{"compound": "Na3BaYb2BiSb2", "space_group": "Amm2", "method": "r²SCAN+rVV10", "states at the Fermi level per eV per atom of its element (Ba 5d)": 0.008, "states at the Fermi level per eV per atom of its element (Yb 5d)": 0.005, "states at the Fermi level per eV per atom of its element (Yb 4f)": 1.14, "states at the Fermi level per eV per atom of its element (Bi 6s)": 0.00, "states at the Fermi level per eV per atom of its element (Bi 6p)": 0.003, "states at the Fermi level per eV per atom of its element (Sb 5s)": 0.00}
{"compound": "PdSb3", "space_group": "Im-3", "method": "r²SCAN+rVV10", "states at the Fermi level per eV per atom of its element (Pd 4d)": 0.42, "states at the Fermi level per eV per atom of its element (Sb 5s)": 0.11, "states at the Fermi level per eV per atom of its element (Sb 5p)": 0.44}
{"compound": "YPdB4", "space_group": "I4/mmm", "method": "r2SCAN", "states at the Fermi level per eV per atom of its element (Y 4d)": 0.38, "states at the Fermi level per eV per atom of its element (Pd 4d)": 0.29, "states at the Fermi level per eV per atom of its element (B 2p)": 0.14}
{"compound": "Zr4Re2N", "space_group": "Fd-3m", "method": "r2SCAN", "states at the Fermi level per eV per atom of its element (Zr 4d)": 0.54, "states at the Fermi level per eV per atom of its element (Re 5d)": 0.57, "states at the Fermi level per eV per atom of its element (N 2p)": 0.070}
{"compound": "Mg2Fe3As", "space_group": "R-3m", "method": "r2SCAN", "states at the Fermi level per eV per atom of its element (Fe 3d)": 1.02, "states at the Fermi level per eV per atom of its element (As 4s)": 0.054, "states at the Fermi level per eV per atom of its element (As 4p)": 0.18}
{"compound": "BaCaAu2In2", "space_group": "P-3m1", "method": "r2SCAN", "states at the Fermi level per eV per atom of its element (Ba 5d)": 0.75, "states at the Fermi level per eV per atom of its element (Ca 3d)": 0.59, "states at the Fermi level per eV per atom of its element (Au 5d)": 0.11, "states at the Fermi level per eV per atom of its element (In 5s)": 0.029, "states at the Fermi level per eV per atom of its element (In 5p)": 1.36}
{"compound": "CaLa4S5", "space_group": "I4/m", "method": "r²SCAN+rVV10", "states at the Fermi level per eV per atom of its element (Ca 3d)": 0.24, "states at the Fermi level per eV per atom of its element (La 5d)": 0.74, "states at the Fermi level per eV per atom of its element (La 4f)": 0.16, "states at the Fermi level per eV per atom of its element (S 3p)": 0.053}
{"compound": "V3Ni20B6", "space_group": "Fm-3m", "method": "r2SCAN", "states at the Fermi level per eV per atom of its element (V 3d)": 1.46, "states at the Fermi level per eV per atom of its element (Ni 3d)": 0.68, "states at the Fermi level per eV per atom of its element (B 2p)": 0.22}
{"compound": "BaSrIn2Sn2", "space_group": "P63/mmc", "method": "r2SCAN", "states at the Fermi level per eV per atom of its element (Ba 5d)": 0.17, "states at the Fermi level per eV per atom of its element (Sr 4d)": 0.10, "states at the Fermi level per eV per atom of its element (In 5s)": 0.036, "states at the Fermi level per eV per atom of its element (In 5p)": 0.057, "states at the Fermi level per eV per atom of its element (Sn 5s)": 0.021, "states at the Fermi level per eV per atom of its element (Sn 5p)": 0.060}
{"compound": "Pd2Pt2Zn", "space_group": "Immm", "method": "r2SCAN", "states at the Fermi level per eV per atom of its element (Pd 4d)": 1.28, "states at the Fermi level per eV per atom of its element (Pt 5d)": 0.92, "states at the Fermi level per eV per atom of its element (Zn 3d)": 0.011}
{"compound": "V3Pd4", "space_group": "P6/mmm", "method": "r2SCAN", "states at the Fermi level per eV per atom of its element (V 3d)": 1.20, "states at the Fermi level per eV per atom of its element (Pd 4d)": 0.44}
{"compound": "BaSrGe3", "space_group": "Cmmm", "method": "r2SCAN", "states at the Fermi level per eV per atom of its element (Ba 5d)": 0.19, "states at the Fermi level per eV per atom of its element (Sr 4d)": 0.091, "states at the Fermi level per eV per atom of its element (Ge 4s)": 0.028, "states at the Fermi level per eV per atom of its element (Ge 4p)": 0.24}
{"compound": "Mg2MnPd9", "space_group": "P4/mmm", "method": "r2SCAN", "states at the Fermi level per eV per atom of its element (Mn 3d)": 0.27, "states at the Fermi level per eV per atom of its element (Pd 4d)": 0.99}
{"compound": "La3Te5", "space_group": "P63/mcm", "method": "r²SCAN+rVV10", "states at the Fermi level per eV per atom of its element (La 5d)": 0.023, "states at the Fermi level per eV per atom of its element (La 4f)": 0.016, "states at the Fermi level per eV per atom of its element (Te 5s)": 0.003, "states at the Fermi level per eV per atom of its element (Te 5p)": 0.063}
{"compound": "Sr2AmOsO6", "space_group": "P21/c", "method": "r2SCAN", "states at the Fermi level per eV per atom of its element (Sr 4d)": 0.002, "states at the Fermi level per eV per atom of its element (Am 6d)": 0.004, "states at the Fermi level per eV per atom of its element (Am 5f)": 0.19, "states at the Fermi level per eV per atom of its element (Os 5d)": 0.045, "states at the Fermi level per eV per atom of its element (O 2p)": 0.006}
{"compound": "VCrRhPt", "space_group": "I-4m2", "method": "r2SCAN", "states at the Fermi level per eV per atom of its element (V 3d)": 0.91, "states at the Fermi level per eV per atom of its element (Cr 3d)": 0.98, "states at the Fermi level per eV per atom of its element (Rh 4d)": 0.47, "states at the Fermi level per eV per atom of its element (Pt 5d)": 0.26}
{"compound": "Zr5CuIn3", "space_group": "P-62m", "method": "r2SCAN", "states at the Fermi level per eV per atom of its element (Zr 4d)": 1.18, "states at the Fermi level per eV per atom of its element (Cu 3d)": 0.19, "states at the Fermi level per eV per atom of its element (In 5s)": 0.017, "states at the Fermi level per eV per atom of its element (In 5p)": 0.26}
{"compound": "Nb2NiS5", "space_group": "C2/m", "method": "r2SCAN", "states at the Fermi level per eV per atom of its element (Ni 3d)": 0.34, "states at the Fermi level per eV per atom of its element (Nb 4d)": 0.76, "states at the Fermi level per eV per atom of its element (S 3p)": 0.17}
{"compound": "Ca2MgSbN", "space_group": "P4/mmm", "method": "r2SCAN", "states at the Fermi level per eV per atom of its element (Ca 3d)": 0.004, "states at the Fermi level per eV per atom of its element (Sb 5s)": 0.001, "states at the Fermi level per eV per atom of its element (Sb 5p)": 0.020, "states at the Fermi level per eV per atom of its element (N 2p)": 0.003}
{"compound": "Ta2FePd", "space_group": "P4/mmm", "method": "r2SCAN", "states at the Fermi level per eV per atom of its element (Ta 5d)": 0.64, "states at the Fermi level per eV per atom of its element (Fe 3d)": 0.57, "states at the Fermi level per eV per atom of its element (Pd 4d)": 0.19}
{"compound": "BaPt2ZnSn", "space_group": "I-4m2", "method": "r2SCAN", "states at the Fermi level per eV per atom of its element (Ba 5d)": 0.46, "states at the Fermi level per eV per atom of its element (Pt 5d)": 0.33, "states at the Fermi level per eV per atom of its element (Zn 3d)": 0.006, "states at the Fermi level per eV per atom of its element (Sn 5s)": 0.067, "states at the Fermi level per eV per atom of its element (Sn 5p)": 0.73}
{"compound": "TiPt5Zn2", "space_group": "I4/mmm", "method": "r2SCAN", "states at the Fermi level per eV per atom of its element (Ti 3d)": 0.66, "states at the Fermi level per eV per atom of its element (Pt 5d)": 0.45, "states at the Fermi level per eV per atom of its element (Zn 3d)": 0.014}
{"compound": "CrB-type ZrPd", "method": "r2SCAN", "states at the Fermi level per eV per atom of its element (Zr 4d)": 0.67, "states at the Fermi level per eV per atom of its element (Pd 4d)": 0.11}
{"compound": "Ti4TaBi2", "space_group": "I4/mcm", "method": "r2SCAN", "states at the Fermi level per eV per atom of its element (Ti 3d)": 0.99, "states at the Fermi level per eV per atom of its element (Ta 5d)": 0.22, "states at the Fermi level per eV per atom of its element (Bi 6s)": 0.007, "states at the Fermi level per eV per atom of its element (Bi 6p)": 0.20}
{"compound": "V5Mo2Rh", "space_group": "I4/mmm", "method": "r2SCAN", "states at the Fermi level per eV per atom of its element (V 3d)": 0.54, "states at the Fermi level per eV per atom of its element (Mo 4d)": 0.34, "states at the Fermi level per eV per atom of its element (Rh 4d)": 0.34}
{"compound": "In5Sb", "space_group": "Amm2", "method": "r2SCAN", "states at the Fermi level per eV per atom of its element (In 5s)": 0.11, "states at the Fermi level per eV per atom of its element (In 5p)": 0.24, "states at the Fermi level per eV per atom of its element (Sb 5s)": 0.038, "states at the Fermi level per eV per atom of its element (Sb 5p)": 0.37}
{"compound": "Tl3RhO6", "space_group": "R-3", "method": "r2SCAN", "states at the Fermi level per eV per atom of its element (Tl 6s)": 0.004, "states at the Fermi level per eV per atom of its element (Tl 6p)": 0.009, "states at the Fermi level per eV per atom of its element (Rh 4d)": 0.50, "states at the Fermi level per eV per atom of its element (O 2p)": 0.044}
{"compound": "La2Ni3Zn", "space_group": "Fmmm", "method": "r2SCAN", "states at the Fermi level per eV per atom of its element (La 5d)": 1.02, "states at the Fermi level per eV per atom of its element (La 4f)": 0.090, "states at the Fermi level per eV per atom of its element (Ni 3d)": 0.76, "states at the Fermi level per eV per atom of its element (Zn 3d)": 0.017}
{"compound": "MgNi9Sb2", "space_group": "P4/mmm", "method": "r2SCAN", "states at the Fermi level per eV per atom of its element (Ni 3d)": 0.56, "states at the Fermi level per eV per atom of its element (Sb 5s)": 0.006, "states at the Fermi level per eV per atom of its element (Sb 5p)": 0.17}
{"compound": "LaPdPtSi", "space_group": "P4/nmm", "method": "r2SCAN", "states at the Fermi level per eV per atom of its element (La 5d)": 0.52, "states at the Fermi level per eV per atom of its element (La 4f)": 0.075, "states at the Fermi level per eV per atom of its element (Pd 4d)": 0.30, "states at the Fermi level per eV per atom of its element (Pt 5d)": 0.15, "states at the Fermi level per eV per atom of its element (Si 3p)": 0.48}
{"compound": "Y8PtP3Te4", "space_group": "R-3m", "method": "r²SCAN+rVV10", "states at the Fermi level per eV per atom of its element (Y 4d)": 0.74, "states at the Fermi level per eV per atom of its element (Pt 5d)": 0.13, "states at the Fermi level per eV per atom of its element (P 3p)": 0.074, "states at the Fermi level per eV per atom of its element (Te 5s)": 0.005, "states at the Fermi level per eV per atom of its element (Te 5p)": 0.089}
{"compound": "Y2IrGe2", "space_group": "C2/m", "method": "r2SCAN", "states at the Fermi level per eV per atom of its element (Y 4d)": 0.47, "states at the Fermi level per eV per atom of its element (Ir 5d)": 0.39, "states at the Fermi level per eV per atom of its element (Ge 4s)": 0.014, "states at the Fermi level per eV per atom of its element (Ge 4p)": 0.22}